First-principles data

TaSeS (R3m), 4/4 SL by r2SCAN+D3(BJ) => density of states within about 0.4 eV of the Fermi level 0.619 states/eV per atom
TiNb2 (Cmcm) by BEEF-vdW => density of states within about 0.4 eV of the Fermi level 1.510 states/eV per atom
Ti₆MoFe (Pm3̄) by WC => density of states within about 0.4 eV of the Fermi level 1.710 states/eV per atom
ordered Ta₀.₅Nb₀.₅Pd (Pmma), 1/1 SL by HSE06 => density of states within about 0.4 eV of the Fermi level 0.500 states/eV per atom